Computed values

- CrSbS3, two-dimensional crystal, -2.4% in-plane biaxial strain: DFT (PBEsol) (remark: doubtful) vacuum work function 5.10 eV
- Hf3Nb2N5 in R-3m, P = 12 GPa: LDA (VWN) N(E) within ~0.2 eV of E_F 0.332 states/eV per atom
- MnFe2Ni3 in Pmmm: PET-OMat-S (machine-learned potential) average volume per atom 11.4 Å³/atom
- L12 ZrIr3, ε_biax = +1% in the (001) plane: DFT (r2SCAN) (remark: doubtful: differences from other cells or methods may come from unequal k-meshes, smearings or other settings; without LO-TO splitting) ω_max(Γ) 203 cm-1
- ordered Hf0.8Zr0.2Se2 in P-3m1, ε_biax = -0.8% in the (0001) plane: rev-vdW-DF2 calculated band gap E_g 0.21 eV
- LaAgOS in P3m1: hybrid DFT (HSE06) calculated band gap E_g 1.07 eV
- SrGe2SiS5 in Cm: PET-OMat-S (machine-learned potential) softest optical mode frequency at q = 0 (negative if unstable) -286.8 cm-1
- ordered Zr0.5Ti0.5O2 in P-4m2, P = 20 GPa: DFT (r2SCAN) average volume per atom 9.7 Å³/atom
- LaCu2 in P6/mmm: DFT (LDA) E_form -0.16 eV atom⁻¹
- Pb3ZrTi2O9 in Pm, ε_biax = +1.6% in the (010) plane: PBE+U effective mass of electrons 0.35 m_e
- Al6Sb5Bi in P-4m2: DFT (PBE) mass per unit volume 4.425 g/cc, avg. NN distance r_NN 2.705 Å, unit cell dimension a 4.429 Å, lattice constant c 18.74 Å, mean Al-site bond distance (CN = 4) 2.710 Å
- WN in I4/mmm, ε_biax = +2.4% in the (001) plane: DFT (PBE) N(E) within ~0.2 eV of E_F 0.535 states/eV per atom, average in-plane stress (σ_xx + σ_yy)/2 (tensile > 0) 14.85 GPa
- NaV2O5 in Pmmn, at 12 GPa: DFT (PBE) net magnetization 0.04 μB/atom
- LiCd3 in Pm-3m: DFT (r2SCAN) N(E) within ~0.2 eV of E_F 0.330 states/eV per atom, Fermi-surface average of v_F 12.33 10⁵ m/s, Voigt–Reuss–Hill shear modulus 14.91 GPa, Young's modulus E in the Hill approximation 40.33 GPa, second-order elastic constant C11 56.81 GPa, second-order elastic constant C12 40.00 GPa
- ordered W0.75Mo0.25S2 in P-6m2, P = 3 GPa: PBE+D3(BJ) average volume per atom 16.6 Å³/atom
- NiTi2S2Se2 in C2/m: DFT (PBEsol) mass per unit volume 5.500 g/cc, avg. NN distance r_NN 2.392 Å, unit cell dimension a 12.60 Å, b lattice parameter 3.392 Å, lattice constant c 5.903 Å, conventional unit cell angle β 115.7 deg
- VMo2N3 in P-6m2: DFT (r2SCAN) calculated band gap E_g 0.00 eV
- NaPO3 in R3m: rev-vdW-DF2 (remark: without LO-TO splitting) ω_max(Γ) 1208 cm-1
- ordered Sn0.5Si0.5O2 in P321: DFT (PBE) average volume per atom 20.1 Å³/atom
- MgScSe2I in I-4m2: MS2 (remark: doubtful: it includes the strain energy of another functional's geometry) E_form -1.31 eV atom⁻¹
- Ti2NbGe6 in C222: DFT (r2SCAN) unit cell dimension a 4.943 Å, b lattice parameter 8.549 Å, lattice constant c 6.768 Å, mass per unit volume 7.250 g/cc, avg. NN distance r_NN 2.660 Å, d_min(Ge–first shell) 2.647 Å
- TiNiCd in P-62m: DFT (PBEsol) N(E) within ~0.2 eV of E_F 1.048 states/eV per atom
- Zn2ZrTiO6 in C2/m, ε_biax = -1% in the (001) plane: DFT (PBE) average volume per atom 12.7 Å³/atom
- α-CsPbBr3, under biaxial strain of +2% in the (111) plane, other dimensions fixed: DFT (PBE) average in-plane stress (σ_xx + σ_yy)/2 (tensile > 0) 0.732 GPa
- MgBi2TiO6 in R3: DFT (LDA) effective mass of electrons 0.88 m_e
- TaNbMo2S8 in Imm2: PBE+D3(BJ) (remark: doubtful) N(E) within ~0.4 eV of E_F 0.344 states/eV per atom
- Ta3As5 in Pmmm: DFT (r2SCAN) unit cell dimension a 3.266 Å, b lattice parameter 4.468 Å, lattice constant c 9.349 Å, mass per unit volume 11.17 g/cc, avg. NN distance r_NN 2.723 Å
- monoclinic Nb6C5: DFT (PBEsol) d_min(Nb–first shell) 2.104 Å, longest Nb–X distance (X = first-shell neighbor) 2.255 Å
- Sn2GeS3 in P-3m1: DFT (r2SCAN) (remark: doubtful: the gap is so narrow that the bands may be crossed or inverted) calculated band gap E_g 0.13 eV
- Sn2S3Se in P3m1, -1% biaxial strain in the (0001) plane: PBE+D3(BJ) unit cell dimension a 3.669 Å, lattice constant c 11.78 Å, mass per unit volume 4.986 g/cc, avg. NN distance r_NN 2.599 Å, d_min(S–first shell) 2.580 Å, longest S–X distance (X = first-shell neighbor) 2.586 Å
- BeY3PS4 in P-43m, cell parameters taken from BeSc3PS4: DFT (PBE) calculated lowest direct bandgap 1.674 eV
- Sr2Tl2NP in Pmmm, at 1 GPa: DFT (r2SCAN) average volume per atom 27.4 Å³/atom